crystal & space group & method & static index of refraction (electronic only) & electronic dielectric constant & refractive index at 589 nm & zero-frequency electronic birefringence Δn(0) & Δn at 589 nm & Abbe number \\
\hline
AcKO$_2$ & R$\bar{3}$m & r²SCAN shifted to the HSE06 gap & 1.82 & 3.31 & 1.85 & 0.075 & 0.082 & 37 \\